Calculated properties

Pb4Cd2TeSSe4 [C2], +1.6% biaxial strain in the (100) plane
functional: HSE06
calculated E_g: 0.93 eV

InPt6Mn [P4/mmm], [110], [001] shear strain component = +5.4%
functional: PBEsol
net spin moment: 0.50 μ_B/atom

dihafnium selenide (Hf2Se) [P63/mmc]
functional: optPBE-vdW
cell volume per atom: 21.2 Å³ per atom

CsUZrTe5 [Pmma], +2.25% shear strain between [001] and [010]
functional: HSE06
calculated E_g: 0.00 eV

C6F4I2 [P21/c], (001) in-plane biaxial strain of +2%, no out-of-plane cell relaxation
functional: DD-r²SCANH
calculated min. direct gap: 5.691 eV

BaFePdP2 [F222]
functional: optB88-vdW
remark: doubtful: it includes the strain energy of another functional's geometry
formation energy from the elements: -0.77 eV/atom

Co2CuAl3 [P4/mmm], +0.75% biaxial strain in the (100) plane
functional: LDA
electronic density of states near the Fermi level (within about 0.2 eV): 0.415 states/eV per atom
strain energy: 1.178 meV/atom
avg. in-plane stress (+ = tension): 2.125 GPa

FeSi2C6P6 [P-31m]
functional: rVV10
formation energy from the elements: 1.03 eV/atom

RuIn3 [P42/mnm]
functional: HSE06
calculated min. direct gap: 1.079 eV

AuPdLa2O6 [R-3]
functional: r2SCAN
cell volume per atom: 13.4 Å³ per atom

PbBi2O5 [Cmc21]
functional: HSE06
calculated min. direct gap: 2.428 eV
median energy of optical excitations: 7.163 eV

GaBSbAs [Pmm2]
functional: HSE06
remark: doubtful: it includes the strain energy of another functional's geometry
formation energy from the elements: 0.10 eV/atom

IrAg2BaF8 [P2/m]
functional: r2SCAN
formation energy from the elements: -2.14 eV/atom

Cr2Se2ClI [Pmm2]
functional: optB88-vdW
net spin moment: 1.00 μ_B/atom

Nb3Mo2Ru [Cmmm], +0.75% biaxial strain in the (001) plane
functional: r2SCAN
cell volume per atom: 16.5 Å³ per atom

Al6CuIr2Pt3 [Cmmm]
functional: PET-OMat-S (machine-learned potential)
remark: without LO-TO splitting
highest-frequency Γ mode without LO–TO splitting: 367 1/cm